Q: What does DD-r2SCANH give for CdHfN2 [I41/amd, tetragonal]?
A: The computed smallest valence-to-conduction band gap at the same k-point is 2.813 eV.

Q: What does r2SCAN+D3(BJ) give for V3MoS5Se3 [P3m1, trigonal]?
A: The density of states N(E) averaged over approximately EF ± 0.4 eV is 0.200 states/eV per atom, the degree of spin polarisation around EF is -46.91 % and the highest spin moment of any atom is 0.980 μ_B.

Task: estimate the DSH result for AlTaO4 [F-43m, cubic].
Answer: computed smallest valence-to-conduction band gap at the same k-point 9.539 eV

Task: estimate the rSCAN result for HfTiMoAg [P4mm, tetragonal] (remark: doubtful: it includes the strain energy of another functional's geometry).
Answer: E_f -0.1 eV/atom